Computed values

compound, system, theory, remark, result
"freestanding (001)-oriented Hf₀.₅Zr₀.₅O₂ thin film 6 cation layers thick, cut from the ferroelectric orthorhombic Pca2_1 phase", "polar axis along c, alternating Hf/Zr layers, uptake of 3 H₂O per 26 Å² on each face, face polarity labels taken from the as-cut slab", r²SCAN on r²SCAN+rVV10 geometries, not checked against measurements, parent-crystal ΔE vs. bulk monoclinic (P21/c) 55.3 meV per cation
unsupported (111) nanosheet comprising 4 cationic layers of c-HfO₂ (Fm-3m), "clean surface, symmetry-constrained", one-shot HSE06 on r²SCAN+rVV10 orbitals and geometries, not checked against measurements, parent-crystal ΔE vs. bulk monoclinic (P21/c) 238.1 meV per cation
a free-standing (111) film of 5 cation layers cut from polar orthorhombic (Pca21) ZrO2, "polar axis c, with 4 × (O replaced by 2 F) on each face per 46 Å² cell", LDA on r²SCAN+rVV10 geometries, not checked against measurements, parent-crystal ΔE vs. bulk monoclinic (P21/c) 40.1 meV per cation; ΔE_vac (P+ surface minus P− surface) -0.63 eV